Calculated properties

* NdMn4Al8 (space group I4/mmm): r²SCAN (remark: 4f moments left out) net magnetic moment 0.00 μB per atom
* LuMg2 Laves phase: r²SCAN net magnetic moment 0.00 μB per atom
* BiHfO3Br (space group P4/nmm, #129): r2SCANh net magnetic moment 0.00 μB per atom
* Ba2HfReO6 (space group P4/mmm): r²SCAN net magnetic moment 0.27 μB per atom
* FeAsSe (space group P21/c): GGA-PBEsol net magnetic moment 0.00 μB per atom
* Na2Ag2O3 (space group C2/m, #12): r²SCAN net magnetic moment 0.00 μB per atom
* Lu2ThPt2 (space group R-3, #148): r²SCAN net magnetic moment 0.00 μB per atom
* Mn2Hg15S3 (space group P-6m2, #187): GGA-PBEsol (remark: the magnetic order is undecided) net magnetic moment 0.19 μB per atom